First-principles data

monoclinic ZrO₂(1̄11), hydroxylated with 2.3 nm⁻² terminal OH, 2.3 nm⁻² bridging OH and 2.3 nm⁻² H₂O, reaction O-H* + ZnEt2 → O-ZnEt* + C2H6 (first ligand exchange), 1.33 nm² cell
functional: r2SCAN+rVV10
remark: this method missed its lab check on barriers; other bonds change too
activation barrier (from the adsorbed state): 0.53 eV
transition-state energy (relative to the separated reactants): -0.56 eV
reverse barrier (from the adsorbed products): 1.18 eV
overall barrier (largest rise from any state to a later one, desorption included): 0.53 eV

one Hf atom on substrate-free monolayer 1H-WSe₂ with an isolated O_Se point defect in the top Se sublayer
functional: r2SCAN+rVV10
remark: not checked against measurements; the top is a crossing of two electronic states; a trap on the path costs more to leave; from below, a trap on the path costs more to leave; the highest hop lies on one face, not in the crossing
barrier to pass through the sheet from where it lands (from above): 2.30 eV
barrier to pass through the sheet from where it lands (from below): 0.30 eV

interstitial H near the interface of SiO2 on the polar faces of 4H-SiC (model 3), 3.1 Å into the amorphous SiO2 from interface 1, the Si face, (0001), of 4H-SiC against SiO2, bonded to 1 O at charge +1, bonded to 1 Si at charge -1
functional: HSE06
remark: one site in one model; its rebonding leaves an atom further out short of a bond; the defect moves or rebonds away from this site
net spin moment (charge state 0): 1 μB
length of the H atom's shortest bond, to H (charge state 0): 0.745 Å
intrinsic atomic orbital (IAO) charge of the H atom (charge state 0): 0.00 e
largest Hirshfeld spin of one atom, on Si (charge state 0): 0.60 μB

Zn₂SiO₄ in non-crystalline form, reaction Si-O + CH3OH → Si-OCH3 + H-O of one molecule with one Si-O bond, at one 1.58 Å bond picked for a low transition state, with the attacked Si bonded to 4 O, and the leaving O to 1 Si and 1 Zn at an angle of 136° to the bond
functional: PBE0-D3(BJ) on r2SCAN+rVV10 geometries
remark: a learned potential made the glass
calculated gap of the cell at Γ (before the molecule comes): 4.79 eV
calculated gap of the cell at Γ (with the molecule beside it, before it reacts): 4.98 eV

low-cristobalite SiO₂(101) carrying 4.9 single silanol (≡Si–OH) sites per nm², etch step (*O)3SiF + HF(g) → (*O)2SiF2 + *OH (HF breaking the Si-O back bond; biaxially strained by +2%), 1.70 nm² cell
functional: RPBE//r2SCAN+rVV10
remark: r2SCAN+rVV10 missed its lab check on barriers; a higher saddle may lie on the way
activation barrier (from the adsorbed state): 1.54 eV
transition-state energy (relative to the separated reactants): 1.14 eV
reverse barrier: 0.71 eV

O-deficient site (V_O) with added H close to the a-La₂O₃/a-SiO₂ interface, 3.1 Å into the amorphous La2O3 from interface 1
functional: HISS
remark: one site in one model; a metastable level in HSE06; the passivant doesn't stay bonded at the defect; includes a wider rearrangement of the stack; its depth differs with its charge; the same calculation in HSE06 missed its lab check
transition level above valence band of amorphous La2O3 (+2/+1): 2.66 eV

the reactant complex of the gas-phase protolysis Al(CH3)(OH)Cl + H2O → Al(OH)2Cl + CH4, singlet
functional: PBE0-D3(BJ)//ωB97X-D3(BJ)
remark: not checked against measurements
enthalpy at 298 K relative to the separated reactants: -86.5 kJ/mol

H-passivated Ge(111) surface with one H bonded to each top-layer Ge, gain peak (mostly the symmetric C-H stretch of CH3 bonded to Si) in the infrared difference spectrum (after less before, reacting groups only, field normal to the surface, 20 cm-1 line width) of the step Ge-H* + SiMe3(NMe2) → Ge-SiMe3* + HNMe2, 1.2 nm² cell
functional: r2SCAN+rVV10
remark: not checked against measurements; the product may have lower forms
infrared intensity gained (per cell, as that of one line of the same height): 9.4 km/mol

MgO, N at the O position complexed with Na at the Mg position, charge +3, spin 1/2, about C1 symmetry, nucleus: O with 5 Mg at 2.02 to 2.14 Å and 1 Na at 2.27 Å, 2.47 Å from the atom with the most spin
functional: r2SCAN on HSE06 geometries
quadrupole coupling eQVzz/h of ¹⁷O: 1.21 MHz
net spin on the atom (in its Voronoi cell): 0.085 electrons

(111) face of bare copper, ordered monolayer of the phosphonic acid C2H7O3P (R-PO(OH)2 → RPO3H* + ½ H2, R = ethyl)
functional: optB88-vdW on rev-vdW-DF2 geometries
remark: not checked against measurements; a small difference, which magnifies errors
reaction energy per added molecule (on going from 4.55 to 5.21 per nm², negative if favourable): -1.0 eV

N vacancy with added H near the interface of SiO₂ on the polar faces of GaN, 1.3 Å into the GaN from interface 1, the Ga face, (0001), of GaN against SiO2
functional: r2SCAN
remark: one site in one model; a metastable level in HSE06; includes a wider rearrangement of the stack; its depth differs with its charge; the same calculation in HSE06 missed its lab check
transition level above valence band of GaN (+2/+1): 1.97 eV
transition level above valence band of GaN (+1/0): 0.80 eV

rearranged form of bare β-Si3N4(0001), after adsorbing 9.3 HF per nm², reaction HF(g) → HF(surface, split or whole), 1.50 nm² cell
functional: RPA@PBEsol//r2SCAN+rVV10
remark: not checked against measurements; a rebuilt layer, which a real surface needn't reach; its edge-sharing tetrahedra may be unusually reactive
mean reaction energy (from zero up to this coverage): -2.90 eV